Calculated properties

crystal & space group & case & theory & result & lab value \\
\hline
monoclinic TaNbO₅ & P2/m & ε_biax = -1% in the (100) plane & SevenNet-0 (machine-learned potential) & mean atomic volume 13 Å3/atom & - \\
Te & Pm-3m & - & WC & DOS near E_F (about ±0.2 eV) 0.544 states/eV per atom; average electron speed at the Fermi level 16.16 10⁵ m/s & - \\
AgInAsCl & I212121 & -1.5% biaxial strain in the (001) plane & DFT (PBEsol) & mean atomic volume 27 Å3/atom & - \\
trigonal PbGe₇ & P3m1 & pressurized to 2 GPa & DFT (PBEsol) & calculated E_gap 0.0 eV & - \\
tetragonal ordered Ga₀.₈Al₀.₂N & I4̄m2 & +1.5% (100) biaxial strain, out-of-plane dimension fixed & GFN1-xTB (tight binding) & strain energy per atom 4.092 meV per atom; average of the two in-plane principal stresses (tension taken as positive) 3.273 GPa & - \\
beta-silicon nitride & - & - & LAK & electron band mass 0.49 m_e & Si3N4 (amorphous): electron mass = 0.5 m_e (film, approximate value) \\
monoclinic Co₄HfZrSi₄ & C2/m & - & DFT (PBEsol) & DOS near E_F (about ±0.2 eV) 0.511 states/eV per atom & - \\
monoclinic Sc₄AsN₃ & Cm & - & HSE03 & calculated E_gap 1.7 eV & - \\